Calculations on the theta-tantalum(III) nitride(10-10) surface [P-6m2] with RPBE (remark: on the Ta side of (10−10), nearest to Ta) yield a barrier to splitting gaseous N2 in RPBE of 0.17 eV. With RPBE, we obtain for the MnFe₂Si(112) surface [P4₂/mmc] (remark: on (112), next to Fe and Mn) a barrier to splitting gaseous N2 in RPBE of 0.45 eV, a barrier to splitting adsorbed N2 in RPBE of 0.83 eV, a transition-state energy for splitting N2 in RPBE of 0.45 eV and an energy of N2's fragments side by side in RPBE of -1.39 eV. With RPBE, we obtain for the (210) surface of β-FeB [Pnma] (remark: on (210), next to B and Fe) a barrier to splitting gaseous N2 in RPBE of 1.79 eV, a barrier to splitting adsorbed N2 in RPBE of 1.96 eV and a transition-state energy for splitting N2 in RPBE of 1.79 eV. Calculations on the CuNi₂La₂(010) surface [Cmcm] with RPBE (remark: on (010), next to La and Ni) yield a barrier to splitting gaseous N2 in RPBE of 0.42 eV, a barrier to splitting adsorbed N2 in RPBE of 1.17 eV, a transition-state energy for splitting N2 in RPBE of 0.42 eV and an energy of N2's fragments side by side in RPBE of -1.48 eV. With RPBE, we obtain for the ThLi₂Ge₂(001) surface [I4/mmm] (remark: on the Li side of (001), next to Ge, Li and Th) a barrier to splitting gaseous N2 in RPBE of 0.78 eV, a barrier to splitting adsorbed N2 in RPBE of 1.62 eV, a transition-state energy for splitting N2 in RPBE of 0.72 eV and an energy of N2's fragments side by side in RPBE of -1.22 eV. Calculations on the C14 Co₃Mo₂Si(11-22) surface with RPBE (remark: on (11−22), with the saddle 0.08 eV below the gas) yield a barrier to splitting gaseous N2 in RPBE of 0.00 eV. Calculations on the AlRh₂Nd₂(001) surface [Immm] with RPBE (remark: on (001), next to Al, Nd and Rh) yield a barrier to splitting gaseous N2 in RPBE of 2.27 eV and an energy of N2's fragments side by side in RPBE of -0.39 eV. Calculations on the (131) surface of Y3SiTe2 [C2/m] with RPBE (remark: on (131), next to Si and Y) yield a barrier to splitting gaseous N2 in RPBE of 1.05 eV and an energy of N2's fragments side by side in RPBE of -1.90 eV. With RPBE, we obtain for the CoNbSi(101) surface [Pnma] (remark: on (101), next to Co and Nb) a barrier to splitting gaseous N2 in RPBE of 0.52 eV, a barrier to splitting adsorbed N2 in RPBE of 1.18 eV and a transition-state energy for splitting N2 in RPBE of 0.52 eV. Calculations on the GaNiLa(101) surface [Pnma] with RPBE (remark: on (101), next to Ga, La and Ni) yield a barrier to splitting gaseous N2 in RPBE of 0.42 eV, a barrier to splitting adsorbed N2 in RPBE of 0.85 eV, a transition-state energy for splitting N2 in RPBE of 0.42 eV and an energy of N2's fragments side by side in RPBE of -1.14 eV. Calculations on the (101) surface of Yb2MgMnCo4Ni [Imma] with RPBE (remark: on (101), next to Co, Mg, Mn and Yb) yield a barrier to splitting gaseous N2 in RPBE of 0.43 eV. With RPBE, we obtain for the AlCo₃Fe₂(10-12) surface [P-3m1] (remark: on (10−12), next to Co and Fe) a barrier to splitting gaseous N2 in RPBE of 1.26 eV, a transition-state energy for splitting N2 in RPBE of 1.26 eV and an energy of N2's fragments side by side in RPBE of -0.78 eV.